crystal  symmetry  case  functional  remark  result
Hf₂Ge  I4/mcm  -  HISS  -  density of states within about 0.2 eV of the Fermi level 0.318 states/eV per atom
Fe₂Co₂PtNi  P4/mmm  -  PBEsol+DMFT  -  calculated band gap 0.00 eV
AgCuGa  P-6m2  -  r2SCAN  -  density of states within about 0.2 eV of the Fermi level 0.265 states/eV per atom; mean Fermi velocity 9.887 10⁵ m/s
LaPtGe  P63/mmc  -  PBEsol  -  volume 22.2 Å³ per atom
VW  Fd-3m  -  PET-OMAD-S (machine-learned potential)  -  shear modulus (Hill average) 64.48 GPa; Young's modulus (Hill average) 176.9 GPa; elastic constant C11 327.4 GPa; elastic constant C12 182.2 GPa; elastic constant C44 59.56 GPa; Poisson's ratio (Hill average) 0.372
TlFeS2  C2/m  -  PBEsol  not the ground state; doubtful  density of states within about 0.4 eV of the Fermi level 0.621 states/eV per atom
Sn₂Pb₂SSe₂Te  Pmm2  -  PBEsol  -  formation energy -0.42 eV per atom
SrW₂Si₂C  P4/mmm  -  SOGGA11  -  density of states within about 0.2 eV of the Fermi level 0.428 states/eV per atom; shear modulus (Hill average) 100.7 GPa; Young's modulus (Hill average) 242.6 GPa; elastic constant C11 362.7 GPa; elastic constant C12 85.52 GPa; elastic constant C13 54.47 GPa
Mg₃VO₄  P2/c  -  WC  -  largest spin moment on one atom 1.970 μB
NbV₂C  Cmcm  -  PET-MAD-S 1.6 (machine-learned potential)  -  lowest optical phonon at the zone centre (negative if imaginary) 165.6 cm⁻¹
Ba₂Ca₂SiGeTe₈  Pm  -  MACE-MPA-0 (machine-learned potential)  -  formation energy -0.99 eV per atom
SrMgAg₂Zn₂  P-3m1  -  PBEsol  -  bulk modulus 54 GPa
GaPOTeSe2  P1  -  r2SCAN  without LO-TO splitting  highest zone-center phonon 954 cm⁻¹
HgCaC4N4S4  I-4  -  vdW-DF3-opt1  -  volume 18.4 Å³ per atom
CsPdCl₃  C2/m  -  LDA  -  volume 28.8 Å³ per atom
Fe2Pt  Fd-3m  -  PET-OMat-S (machine-learned potential)  -  formation energy -0.08 eV per atom
Ca4Cl3FAt4  I-42m  -  r2SCAN+D3(BJ)  -  formation energy -2.44 eV per atom
AgTlSe₂  R-3m  (11-20) plane strained biaxially by +2.4%  r2SCAN  without LO-TO splitting  highest zone-center phonon 123 cm⁻¹
MgZrNi₂  P4/mmm  -  GAM  -  formation energy -0.22 eV per atom
SrCu₂O₂  I4₁/amd  +1% uniaxial strain parallel to [001]  rigid-ion Morse (force field)  doubtful: it relaxed to a cell whose proportions differ from the given one's by over 8%  volume 13.7 Å³ per atom
V₅Ir  Cmmm  -  HSE06  -  volume 13.0 Å³ per atom
BiFeB₂O₆  R-3  -  PBEsol+DMFT  not the ground state  largest lasting moment of a d shell in the paramagnet 4.730 μB; largest instantaneous moment of a d shell 4.754 μB
Ca₂MnO₃  Immm  -  PBEsol+SOC  -  density of states within about 0.2 eV of the Fermi level 0.173 states/eV per atom; largest spin moment on one atom 2.990 μB; largest orbital moment on one atom, in size 0.026 μB
W₂MoGeC₄  P3m1  (11-20) plane strained biaxially by +1%  HSE03  -  density of states within about 0.2 eV of the Fermi level 0.365 states/eV per atom; energy relative to the unstrained cell 2.716 meV/atom; mean in-plane stress, positive in tension 3.777 GPa